{"formula": "V_O with 2 added H near the a-HfO2/a-InGaZn4O7 interface", "case": "0.9 Å into the amorphous InGaZn4O7 from interface 2", "xc": "TASK", "remark": "one site in one model; a metastable level in HSE06; the glass itself may hold the carrier; a nearby site is lower; a lower state of another sort isn't counted; the same calculation in HSE06 missed its lab check", "ε(+1/0) − E_VBM, a-InGaZn4O7 [eV]": 1.64}